Computed values

Crystal; Space group; Case; Method; Remark; Result
OsAl; Pm3̄m, No. 221; vacancy-mediated Ta diffusion, occupying the Al lattice site, associated with a missing Al atom; optB86b-vdW on r2SCAN geometries; the same calculation in r2SCAN missed its lab check; diffusion activation energy at constant vacancy concentration 4.74 eV
amorphous phase of InGaZnO₄ (3 K/ps quench); -; "O atom (bonded to 3 In and 1 Zn; 3.13 Å from the defect) at an O vacancy (charge +2; the missing O was bonded to 1 In, 1 Ga and 1 Zn; nearest metals In at 2.1 Å, Ga at 2.4 Å, Zn at 2.7 Å, Ga at 3.6 Å and Ga at 3.7 Å)"; r²SCAN; "not checked against measurements; a learned potential made the glass; includes a lasting rearrangement of the glass; without the cell's charged background, about 0.2 eV higher per unit of positive charge; with the core hole its sign may differ"; "initial-state O 1s core-level shift (CLS) from the mean O binding energy in the defect-free film 0.21 eV; initial-state oxygen 1s core-electron binding energy minus that of the same atom without the defect 0.20 eV"
ZrC; Fm-3m; Cr migration by the vacancy mechanism, on Zr's site, paired with a vacancy of Zr; r²SCAN; "not checked against measurements; a lower path may be missing; activation energies built on it missed their lab check"; "migration barrier in all three dimensions 4.85 eV; maximum saddle-point energy of the dopant-moving jumps, with the lowest dopant–vacancy pair as zero 4.85 eV"
a free-standing (011) film of 6 cation layers cut from polar orthorhombic (Pca21) HfO2; -; polar axis c, with 1 × (F⁻ added on the positive face and O replaced by F on the negative face) per 37 Å² cell; HSE06 on r2SCAN+rVV10 geometries; "not checked against measurements; the bare film is only metastable"; "ΔE_rxn per surface charge pair for bare slab + HF → modified slab + H₂O -4.102 eV; ionisation potential shift relative to the clean slab (measured from the bulk valence band maximum, averaged over the two faces) 1.08 eV"
α-cristobalite SiO2(101) with 4.9 single silanols per nm²; -; "C atom (in C2H4Al; bonded to 2 H, C and Al; one of 2 alike) of the adsorbed product of the step O-AlEt2* → O-Al(CH2CH2)* + C2H6 (earlier: AlEt3 monomer binds at O-H and loses Et as C2H6), coverage 0.61 per nm²"; r2SCAN ΔSCF on r2SCAN+rVV10 geometries; "not checked against measurements; the product may have lower forms"; "ΔE_B(C 1s) with C bonded to 2 H, C and Al in gas-phase AlEt3 as zero -0.97 eV; ΔBE_initial(C 1s) vs. C bonded to 2 H, C and Al in gaseous triethylaluminum -0.17 eV; final-state (screening) contribution to the C 1s core-level shift relative to C bonded to 2 H, C and Al in gaseous AlEt3 -0.80 eV"
gas-phase reaction MoCl₄ + H₂O₂ → Mo(OOH)Cl₃ + HCl; -; -; CCSD(T)//ωB97X-D3(BJ); "the same calculation in ωB97M-V missed its lab check on activation energies; its basis overbinds saddles with such heavy atoms, so the barrier is probably too low"; ΔH‡(298 K) relative to separated reactants on the triplet surface -1.8 kJ mol⁻¹
amorphous Ga-Zn oxide (Ga:Zn = 1:5); -; Zn atom (bonded to 4 O at 1.91 to 2.08 Å), defect-free, quenched sample 7; r²SCAN; "such values missed their lab check; a learned potential made the glass"; "nuclear quadrupole coupling constant C_Q of ⁶⁷Zn -24.4 MHz; EFG tensor asymmetry 0.50"
Si diffusion toward the bulk at the Ir(111) surface; -; 1.7 Si·nm⁻², most stable surface site → most stable 2.15–4.3 Å subsurface site; RPBE on rescaled rev-vdW-DF2 geometries; "not checked against measurements; the saddle leads to a state with a displaced host atom"; E_a (overall, without ZPE) 4.35 eV
vacuum-separated Hf₀.₅Zr₀.₅O₂ (112) slab containing 8 cation planes and constructed from the tetragonal structure (space group P42/nmc); -; Miller indices referred to a 3.6 × 3.6 × 5.2 Å cell, alternating Hf and Zr planes, 1 O each replaced by 2 Cl per surface per 37 Å² cell; r2SCAN+rVV10; "not checked against measurements; it may have no barrier to the lower form; only metastable"; "mean bond length of Cl bound to 1 cation (at the face with the higher vacuum level) 2.41 Å; mean Bader charge of Cl bound to 1 cation (at the face with the higher vacuum level) -0.65 e; average bond length of 3-fold coordinated O at the surface with the higher vacuum level 2.10 Å; mean atoms-in-molecules (AIM) charge per O atom bonded to 3 cations at the face whose vacuum level lies higher -1.30 e"
the reaction Mo(C6H6)* → Mo(cyclo[CCHCHCHCHCH])* + H* on Si-terminated Mo5Si3(110); -; -; rev-vdW-DF2; this method puts whole depositions too far uphill; Δ_rE for separately adsorbed species 0.69 eV
anatase-type TiO₂ with Ti-site co-doping by 2 Y and 1 Mo per 16 formula units; -; stress-free P1 cell, most stable atomic arrangement found, axes from the ideal anatase lattice (a ≤ b), evaluated for a single domain at 0 K with strain clamped; LDA; "the same calculation in r2SCAN+rVV10 missed its lab check; the cell is polar, so this may be a frozen ferroelectric's response"; "lowest principal static k-value 24.4; intermediate principal static relative permittivity 49.3; static dielectric constant ε_s (largest principal component) 51.3"
2H-aluminum nitride; -; Nᵢ-Nᵢ, charge -1, spin 1/2, about C1 symmetry, nucleus: N with 2 N at 1.33 to 1.43 Å and 2 Al at 1.80 to 2.04 Å, part of the defect, 1.33 Å from the atom with the most spin; r2SCAN on HSE06 geometries; in a test radical the isotropic part was over 25% off the all-electron value; "isotropic hyperfine parameter A_iso of ¹⁴N 10.1 MHz; dipolar hyperfine coupling T of ¹⁴N (A∥ = A_iso + 2T) 12.3 MHz"